r2SCANh predicts that CuPdO3 [Cmmm] has a formation energy per atom of -0.6 eV atom⁻¹. hybrid DFT (HSE06) predicts that Zn10Ti19O48 [C2] has a static εr of 30. DFT (r2SCAN) predicts that the (010) surface of Ba2Au2Si [Cmcm] has a workfunction of 1.9 eV. HSEsol gives Ba2LuBO2N2 [C2/m] a calculated energy band gap of 4.0 eV. DFT (r2SCAN) predicts that Heusler Co2HfSn [Fm-3m] (elements: metals) has a lowest antisite pair formation energy of 2.53 eV. DFT (r2SCAN) predicts that TaIrB [Pnma] has a bulk modulus of 323 GPa. DFT (PBEsol) gives Nb16N17 [I-4m2] a bulk modulus of 336 GPa. r2SCAN+U predicts that Ni5MnO6 [C2/m] (remark: the magnetic order is undecided) has a net magnetic moment μ of 0.0 μ_B/atom. DFT (r2SCAN) predicts that Mg5Nb4O15 [P1] has a mean atomic volume of 11 A^3/atom. r2SCAN+rVV10 predicts that CsSmS2 [P6_3/mmc] (remark: 4f levels left out) has a calculated energy band gap of 2.5 eV. r2SCAN+rVV10 predicts that a (001)-oriented surface of Li2TlMgSbSe4 [Cm] has a surface energy per unit area of 0.3 J/m². r2SCAN+rVV10 gives As2S3 [Ia-3] a net magnetic moment μ of 0.0 μ_B/atom. r2SCAN+rVV10 gives La(SH)2Cl [P2_1/m] a net magnetic moment μ of 0.0 μ_B/atom. DFT (r2SCAN) predicts that a (331)-oriented surface of ordered Cd0.75Zn0.25Te [P-43m] has a surface energy per unit area of 0.4 J/m². DFT (r2SCAN) predicts that Y2HfN3 [R-3m] has a calculated energy band gap of 0.0 eV. DFT (r2SCAN) gives Ca2ThIr2 [I4/mmm] a ρ of 8.99 g/cm3, an energy relative to the most stable decomposition products of 95 meV per atom, an E_coh per atom of 5.43 eV atom⁻¹ and a total density of states (TDOS) at EF of 0.59 per eV per atom. DFT (r2SCAN) predicts that a (001)-oriented surface of Zr2MoCN [Pmma] has a workfunction of 3.0 eV. DFT (r2SCAN) predicts that LaBi12Sc11O36 [P1] has a mean atomic volume of 14 A^3/atom. an optimally tuned hybrid with spin-orbit coupling predicts that MgZn2Te3 [I-4m2] has a calculated energy band gap of 2.8 eV. DFT (r2SCAN) predicts that LaYCu6Ga4Rh4O24 [Fd-3] has a ρ of 7.01 g/cm3, an energy relative to the most stable decomposition products of 22 meV per atom and an E_coh per atom of 4.84 eV atom⁻¹. DFT (r2SCAN) gives a C interstitial defect in ordered Hf0.8Zr0.2Ni3 [P4/mmm] a binding energy of an extra carbon atom to the host lattice of -1.11 eV, an excess volume of the cell with one added C atom over the pristine cell of 5.4 Å^3 and a ΔM_tot of the cell on adding one C atom of 0.00 μ_B. DFT (PBEsol) gives a (10-1)-oriented surface of Pt4BeGe2Si [P2_1] a surface energy per unit area of 1.2 J/m². DFT (r2SCAN) gives ScV7O19 [R-3] a bulk modulus of 5 GPa. RPBE predicts that a (001)-oriented surface of Mn4Rh6CuAuIn4 [P2_1] (slab: large) has an O adsorption energy (RPBE) of 0.34 eV, a RPBE Ead(CO) of -0.64 eV and a relative adsorption energy Ead(O) − Ead(CO) at the RPBE level of 0.99 eV.